Simulation summary

GGA-PBEsol run on Cs2AgInCl2F4 in I4/mmm (remark: doubtful: the cell and its end members may not have kept one structure) finished: enthalpy of mixing ΔH_mix from the Fm3̄m end members Cs₂AgInCl₆ and Cs₂AgInF₆ = 36.01 meV per atom